Calculated properties

At the r2SCAN+rVV10 level, the TiN/o-Hf0.5Zr0.5O2/TiN stack in short circuit ((001)-oriented Pca2_1 film, Ti-terminated (111) electrodes) (thickness 8 cation planes, ordered alloy, NaCl-type TiN strained to the film, abrupt single-domain model, cubic fluorite as the polarization reference, top interface with 1/2 additional O per outermost cation, polarization up (toward the top)) (remark: not checked against measurements; the reference film became distorted at an interface) shows a shift in the top-electrode electron injection barrier, referenced to the stoichiometric interface of -0.08 eV.
At the CCSD(T)//PBE0-D3(BJ) level, the gas-phase reaction Fe(allyl)2 → Fe(allyl) + allyl (remark: not checked against measurements; a ground state's spin is unsure; a large T1 diagnostic; the program warned about an electronic state) shows an enthalpy of bond dissociation at 298 K of 364.4 kJ/mol.
At the rev-vdW-DF2 level, HCOOH* → COOH* + H* on Rh(111) precovered with 6.0 CO/nm² (periodic surface cell of 1.01 square nanometres) (remark: this method missed its lab check on clean surfaces' barriers; the clean surface's value is doubtful) shows a change in transition-state energy from the clean surface, with both energies relative to the gas of -0.16 eV.
According to rev-vdW-DF2//r2SCAN+rVV10, the reaction AcOH → OAc* + H* (by O-H scission; AcOH = acetic acid) on amorphous Al2O3 with 7.2 OH/nm² (1.11 nm² periodic slab model) (remark: r2SCAN+rVV10 missed its lab check on barriers; one patch of a glass that a learned potential made; the slab has a lower form) has a TS energy relative to separated reactants of -1.02 eV.
At the transition-state theory on optB88-vdW//r2SCAN+rVV10 level, the reaction O-H* + HfCp2Me2 → O-Hf(C5H5)2Me* + CH4 (HfCp2Me2 = bis(cyclopentadienyl)dimethylhafnium) at a full inhibitor layer of (dimethylamino)trimethylsilane (bound by SiMe3(NMe2) + H* → SiC3H9* + C2H7N; 2.5 per nm²), less one molecule per cell, on amorphous HfO2 with 6.7 OH/nm² (10 Pa gas pressure, 1.19 nm² cell) (remark: not checked against measurements; one patch of a glass that a learned potential made; with estimated vibrations) shows an Arrhenius parameter E_a for the rate constant from the adsorbed state at 250 °C of 1.16 eV, a log10 of the forward rate constant from the adsorbed state (s⁻¹) at 250 °C of 0.0, a decadic logarithm of the reverse reaction rate constant, k in s⁻¹, at 250 °C of -6.7 and a log10 of the reaction probability per impingement at T = 250 °C of -6.5.
According to rev-vdW-DF2, the formation of Mo(NH)F4* and F* from Mo(NH)F5* on the Mo/N-terminated β-Mo2N(001) slab (remark: this method puts whole depositions too far uphill) has a reaction energy E_rxn, non-interacting separate adsorbates of -2.21 eV.
According to scalar-relativistic r2SCAN, an isolated system of one neutral calcium atom and one neutral tungsten atom (lowest-lying state found, taken as positive with the positive pole at W) has a μ(R = 1.3 Å) of -0.27 D, a μ(R = 1.4 Å) of -1.05 D, a μ(R = 1.5 Å) of -1.75 D, a μ(R = 1.6 Å) of -2.46 D, a μ(R = 1.8 Å) of -3.92 D and a μ(R = 2 Å) of -5.00 D.
At the ωB97M-V//r2SCAN+rVV10 level, aniline adsorbed on Ge(100)-(2×1), with one Cl on each dimer atom (associative (non-dissociative) adsorption at 0.78 nm⁻²) (remark: not checked against measurements) shows an electronic adsorption energy ΔE_ads, exothermic negative of -0.44 eV.
According to optB88-vdW//r2SCAN+rVV10, the reaction Mo(cht)(CO)3 → Mo(cht)(CO)2* + CO* (Mo(cht)(CO)3 = tricarbonyl(cycloheptatriene)molybdenum) at a full inhibitor layer of (dimethylamino)trimethylsilane (bound by SiMe3(NMe2) → SiC5H14N* + ½ H2; 2.0 per nm²), less one molecule per cell, on clean (110) surface of molybdenum (1.54 nm² periodic slab model) (remark: not checked against measurements; from a constrained structure, not a true saddle) has a TS energy relative to separated reactants of -5.07 eV, a transition-state energy relative to the adsorbed state of -0.05 eV and a transition-state energy difference between the inhibited and uninhibited surfaces (inhibited − uninhibited, each at its best site) of -0.42 eV.
According to r2SCAN+rVV10, a free-standing (111) film of 5 cation layers cut from polar orthorhombic (Pca21) ZrO2 (polar axis c, with 2 × (O replaced by NH) on each face per 46 Å² cell) (remark: not checked against measurements) has a (d_1,2 − d_bulk)/d_bulk for cation planes numbered from the +P face of 0.2 %, a (d_2,3 − d_bulk)/d_bulk for cation planes numbered from the +P face of 0.7 %, a (d_3,4 − d_bulk)/d_bulk for cation planes numbered from the +P face of 0.7 % and a (d_4,5 − d_bulk)/d_bulk for cation planes numbered from the +P face of -1.8 %.
At the r²SCAN level, Si on Y's site paired with one Y vacancy in YSi (space group Cmcm) (remark: this method missed its lab check on diffusion in compounds; a lower path may exist) shows a migration energy along the c axis of 1.57 eV, a defect formation energy plus migration barrier along the c axis, stoichiometric crystal at 300 °C of 6.11 eV and a migration energy along c, referenced to the lowest-energy metastable state on the migration path of 1.45 eV.
At the LC-ωPBE-D3(BJ)/SMD//B3LYP-D4 level, the aqueous cleavage of the Ge-H bond of GeH(GeH3)2-H (a cluster model of germanium) by F⁻ (2 further explicit waters, etchant at 1 mol/L, direct path with no adduct) (remark: this method missed its lab check) shows a Gibbs free energy of the reactant complex relative to the separated reactants at 25 °C of 29.3 kJ/mol, a G(TS) − ΣG(isolated reactants) at 25 °C for Ge–F formation and Ge–H scission with H transfer of 172.0 kJ/mol and a Gibbs energy ΔG of the post-reactive complex relative to the reactants at infinite separation (25 °C) of 49.5 kJ/mol.
At the transition-state theory on optB88-vdW//r2SCAN+rVV10 level, the reaction Zr(NMe2)4 → C8H23N4Zr* + H* (by C-H scission; Zr(NMe2)4 = tetrakis(dimethylamido)zirconium) at a full inhibitor layer of bis(dimethylamino)dimethylsilane (bound by SiMe2(NMe2)2 → SiC4H12N* + C2H6N*; 1.3 per nm²), less one molecule per cell, on clean (110) surface of tungsten (10 Pa gas pressure, 1.48 nm² cell) (remark: not checked against measurements; its electronic state is in doubt; with estimated vibrations) shows a log10 of the site-normalised net rate (s⁻¹) at 150 °C, parallel reactions not considered of 4.2, a log10 of the site-normalised net rate (s⁻¹) at 250 °C, parallel reactions not considered of 4.1 and a log10 of the site-normalised net rate (s⁻¹) at 350 °C, parallel reactions not considered of 4.1.
At the HSE level, the (Hf_In–Zn_Ga) defect complex in monoclinic ZnGaInO4 (space group P2/m) (cation-ordered cell, minimum-energy defect configuration for every charge state) (remark: not checked against measurements) shows a relaxation volume in charge state 0 of 1.8 Å³, a rate of change of formation energy with (001) in-plane biaxial tensile strain at charge 0 of -25 meV/% and a slope of defect formation energy vs. axial tensile strain, uniaxial stress in the [100] direction, q = 0 of -9 meV/%.
At the HSE level, ZrO2:Sr (Pca2₁, Sr on 6.25% of cation sites, 3.12% of O sites vacant for charge balance), dopants filling adjacent (010) cation planes in turn (relaxed lattice, Zr30Sr2O62 simulation cell) (remark: not checked against measurements) shows an ε_∞ (mean) of 4.55.
According to transition-state theory on r2SCAN+rVV10, H2O adsorbed on a full inhibitor layer of (dimethylamino)trimethylsilane (bound by SiMe3(NMe2) + H* → SiC3H9* + C2H7N; 2.8 per nm²) on amorphous SiO2 with 4.1 OH per nm² (1.45 nm² cell) (remark: this method missed its lab check on layers' densities and losses; one patch of a glass that a learned potential made; the slab has a lower form) has an activation energy of non-dissociative desorption at 250 °C (Arrhenius) of 0.47 eV, a log10(ν_des / s⁻¹) for desorption of the intact molecule at 250 °C of 15.3, a log10[k_des,mol (s⁻¹)] at 150 °C of 9.7, a log10[k_des,mol (s⁻¹)] at 250 °C of 10.8, a log10[k_des,mol (s⁻¹)] at 350 °C of 11.5 and a log10[k_des,mol (s⁻¹)] at 450 °C of 12.0.
According to r²SCAN, the (Ge_Si–V_N) defect complex in beta-Si3N4 (q = +1, 3-fold coordinated N site, host N–Si bond lengths 1.73–1.74 Å) (remark: such values missed their lab check; the frozen core may make Si's shifts 10 to 20% too large) has a ΔE_B(Si 2p) w.r.t. perfect bulk (initial-state approx., 1 atom, 2.1 Å from defect center) of 0.78 eV, an initial-state Si 2p ΔBE referenced to the defect-free host (1 atom, distance to defect center 3.1 Å, algebraic minimum over 2 nonequivalent sites at that distance) of 0.15 eV, a Si 2p BE(defective) − BE(pristine), initial state only, single atom, higher-valued of 2 kinds of site at 3.1 Å from the defect centre of 1.04 eV, a ΔE_B(Si 2p) w.r.t. perfect bulk (initial-state approx., 1 atom, 3.2 Å from defect center) of 0.23 eV, a ΔE_B(Si 2p) w.r.t. perfect bulk (initial-state approx., 1 atom, 3.6 Å from defect center) of 0.20 eV and a ΔE_B(Si 2p) w.r.t. perfect bulk (initial-state approx., 1 atom, 5.0 Å from defect center) of 0.90 eV.
At the LAK on r2SCAN geometries level, the nearest metal to an H on metal at an O vacancy holding one H (charge +1) in amorphous In-Zn-O with In:Zn = 5:1 (remark: such values missed their lab check, which had only other elements; a learned potential made the glass) shows an absolute value of C_Q(¹¹⁵In), averaged over 4 In-occupied sites of 172 MHz, a smallest ¹¹⁵In NMR quadrupolar coupling magnitude C_Q among 4 sites where the atom in question is indium of 143 MHz, a ¹¹⁵In C_Q magnitude (max. of 4 In sites) of 197 MHz and a 1σ scatter of absolute ¹¹⁵In C_Q values over 4 sites occupied by In of 27 MHz.
According to r2SCAN+rVV10, Pca2₁ ZrO2 with 6.25% Ge on the cation sites (film orientation (001), biaxial strain -1%, alloy model: one Zr30Ge2O64 SQS, domain state: single, tensor axes: 1 = long axis, 3 = P direction from the fluorite reference) (remark: not checked against measurements) has an elastic stiffness coefficient c11 (Voigt notation) of 357 GPa, an elastic stiffness coefficient c22 (Voigt notation) of 382 GPa, an elastic stiffness coefficient c33 (Voigt notation) of 397 GPa, an elastic stiffness coefficient c23 (Voigt notation) of 138 GPa, an elastic stiffness coefficient c13 (Voigt notation) of 110 GPa and an elastic stiffness coefficient c12 (Voigt notation) of 148 GPa.
At the optB88-vdW//rev-vdW-DF2 level, the elementary step CCHCHC* → 2CHC* on the Ru(10-11) surface (remark: not checked against measurements) shows a reaction energy E_rxn, non-interacting separate adsorbates of 0.28 eV.
According to r2SCAN+rVV10, single Au atom on a pristine 2D GaS sheet, one monolayer thick and freestanding (remark: not checked against measurements; a trap on the path costs more to leave) has a permeation barrier across the sheet, referenced to the landing site of 1.01 eV.
According to rev-vdW-DF2, an adlayer of Me-amd on Si-terminated CoSi2(111) (1.49 nm² cell, Me-amd: N,N'-dimethylacetamidinate) (remark: not checked against measurements; the surface itself rearranges; the thin slab's top layer has slid) has a coverage-dependent average formation energy per adsorbate, θ = 4.0 nm⁻², relative to CH4, NH3 and H2 in the gas phase of 3.68 eV.
According to RPBE, the C54 TiSi2(001) / Si-terminated fluorite NiSi2(111) junction (listed from the bottom up, matched at 7:12 surface cells, strained by up to 2.5%, each crystal's close-packed rows turned from the last one's by 18°, with a the shortest axis and c the longest) (remark: the same calculation in r2SCAN missed its lab check; an idealized interface) has an interfacial work of adhesion between the TiSi2 underlayer and the NiSi2 overlayer of 1.55 J/m2.
At the LAK on r2SCAN geometries level, an O atom (bonded to 2 In, 1 Ga and 1 Zn at 1.95 to 2.28 Å) in amorphous phase of In-Ga-Zn-O with 1:2:1 cation stoichiometry (non-defective cell, melt-quench realization 4) (remark: such values missed their lab check; a learned potential made the glass) shows a ¹⁷O NMR quadrupolar coupling parameter C_Q of 2.30 MHz.